formula, space group, case, theory, net spin moment [Bohr magnetons per atom]
Mn2Sb2Te5, P-3m1, "collinear AFM, moments changing sign from one (10-11) plane to the next", DFT (r2SCAN), 0.00